Simulation summary

Q: What does HSE06 give for Tl4Cr2F2I3Cl3 [C2] (remark: doubtful: it includes the strain energy of another functional's geometry)?
A: The mixing energy relative to Tl$_2$CrFCl$_3$ and Tl$_2$CrFI$_3$ in the Immm structure is -9.740 meV/atom.